the TiO(C2H4O2)(OH)2²⁻ ion in water solution (distorted square pyramidal, singlet, ligand bound by 2 alcohol O; ligand, in any protonation state: ethylene glycol) was studied in ωB97M-V/SMD//B3LYP-D4 with no outer waters, where its lowest Wiberg bond order from Ti to the ligand's alcohol O equals 0.55, its highest Wiberg bond order from Ti to the ligand's alcohol O equals 0.58, its Ti–oxo Wiberg bond index equals 1.61, its smallest Ti–O(hydroxide) Wiberg bond index (WBI) equals 0.60 and its largest Ti–hydroxide Wiberg bond order equals 0.66.